Calculated properties

When Al3Si4Sb3 [P3, #143] is calculated with r2SCAN+rVV10, the formation energy from the elements is -0.09 eV atom⁻¹.